Simulation summary

formula, space group, case, theory, remark, result
ordered In0.5Ga0.25Al0.25P, I-4, -, AM05, -, directional harmonic mean hole mass ⟨1/mh*⟩⁻¹ 0.224 m_0
Al2YScO6, P4/mmm, at 20 GPa, PBEsol, -, directional harmonic mean hole mass ⟨1/mh*⟩⁻¹ 0.662 m_0
SnZnO2, P4mm, -, r²SCAN+rVV10, -, directional harmonic mean hole mass ⟨1/mh*⟩⁻¹ 1.228 m_0
GaLiSiO4, C2/m, at 12 GPa, PBEsol, doubtful, directional harmonic mean hole mass ⟨1/mh*⟩⁻¹ 1.512 m_0
YTaO4 (yttrium orthotantalate), P-4m2, -, r²SCAN, doubtful, directional harmonic mean hole mass ⟨1/mh*⟩⁻¹ 1.351 m_0
ordered YTa0.5Nb0.5O4, P2, -3% uniaxial strain along [010], PBE, -, directional harmonic mean hole mass ⟨1/mh*⟩⁻¹ 1.820 m_0; ΔE vs. the undeformed cell 5.293 meV per atom; uniaxial stress (tension positive) -4.515 GPa
HfGeSi2O8, C2, -, PBEsol, doubtful, directional harmonic mean hole mass ⟨1/mh*⟩⁻¹ 2.998 m_0
CsSnBrCl2, P4/mmm, -, PBE, -, directional harmonic mean hole mass ⟨1/mh*⟩⁻¹ 0.091 m_0